With HSE06@PBE, we obtain for Li4C2PN3(110) in Amm2 (4.0 Å slab) a calculated band gap of 4.1 eV. With PBE, we obtain for the (010) surface of silver copper sulfide AgCuS2 in P2_1/c (9.3 Å slab) a calculated band gap of 0.0 eV.